## SiH2OH(ads) → SiH2(ads) + OH(ads) on hexagonal MoSi2(10-11) (Si termination)
harmonic transition-state theory on rev-vdW-DF2 results
remark: this method missed its lab check on barriers; the surface itself rearranges
log10(kf/s⁻¹) at 200 °C: 11.3
log10(kf/s⁻¹) at 300 °C: 11.7
log10(kf/s⁻¹) at 400 °C: 12.0

## surface reaction MoI2(ads) + H(ads) → MoI(ads) + HI(ads) on Mo(111)
harmonic transition-state theory on optB88-vdW//rev-vdW-DF2 results
remark: the same calculation in rev-vdW-DF2 missed its lab check on barriers; a much lower path may exist; no saddle was found on the path
log10(kf/s⁻¹) at 200 °C, per site at unit coverages: -15.0
log10(kf/s⁻¹) at 300 °C, per site at unit coverages: -9.5
log10(kf/s⁻¹) at 400 °C, per site at unit coverages: -5.6
lg(k_rev/s⁻¹) at 300 °C, site-normalised, unit coverages: 11.4

## *CH2C → *CHC + *H on C54-TiSi2(111) (Si-terminated)
harmonic transition-state theory on RPBE//rev-vdW-DF2 results
log10(kf/s⁻¹) at 200 °C: 0.8
log10(kf/s⁻¹) at 300 °C: 2.9
log10(kf/s⁻¹) at 400 °C: 4.4
lg(k_rev/s⁻¹) at 300 °C, site-normalised, unit coverages: 6.5

## decomposition IrCl(CO)2* → Ir(CO)2* + Cl* over Si-terminated IrSi(011), indexed with b < a < c
harmonic transition-state theory on r2SCAN+rVV10//rev-vdW-DF2 results
remark: the same calculation in rev-vdW-DF2 missed its lab check on barriers
log10(kf/s⁻¹) at 200 °C: 5.4
log10(kf/s⁻¹) at 300 °C: 6.7
log10(kf/s⁻¹) at 400 °C: 7.6
lg(k_rev/s⁻¹) at 300 °C, site-normalised, unit coverages: 0.1

## reaction RhCp(CO)2* → RhCp(CO)* + CO* on Rh(211)
harmonic transition-state theory on r2SCAN+rVV10//rev-vdW-DF2 results
remark: the same calculation in rev-vdW-DF2 missed its lab check on barriers; a bond is so stretched that an adsorbate may be little more than its pieces; a lower path, on which other bonds change too, may exist; the barrier may be far too high, as the path may not begin at the reactant's lowest pose; it probably has a faster way to split; the slab's lower magnetic state isn't used
log10(kf/s⁻¹) at 200 °C: 5.1
log10(kf/s⁻¹) at 300 °C: 6.4
log10(kf/s⁻¹) at 400 °C: 7.4

## the reaction CH3CH2CH2* → CH3CH2CH* + H* on Ru(10-11)
harmonic transition-state theory on RPBE//rev-vdW-DF2 results
log10(kf/s⁻¹) at 200 °C: 10.2
log10(kf/s⁻¹) at 300 °C: 10.7
log10(kf/s⁻¹) at 400 °C: 11.2
lg(k_rev/s⁻¹) at 300 °C, site-normalised, unit coverages: 4.5

## reaction Nb(CH3NCH2)* → Nb* + CH3NCH2* on Si-terminated NbSi2(10-12)
harmonic transition-state theory on RPBE//rev-vdW-DF2 results
remark: the surface itself rearranges
log10(kf/s⁻¹) at 200 °C: -6.0
log10(kf/s⁻¹) at 300 °C: -2.9
log10(kf/s⁻¹) at 400 °C: -0.7
lg(k_rev/s⁻¹) at 300 °C, site-normalised, unit coverages: 4.2

## elementary step AlHF* + * → AlH* + F* on RuAl(100) with Al termination
harmonic transition-state theory on optB88-vdW//rev-vdW-DF2 results
remark: the same calculation in rev-vdW-DF2 missed its lab check on barriers
log10(kf/s⁻¹) at 200 °C: 7.5
log10(kf/s⁻¹) at 300 °C: 8.5
log10(kf/s⁻¹) at 400 °C: 9.2
lg(k_rev/s⁻¹) at 300 °C, site-normalised, unit coverages: 10.2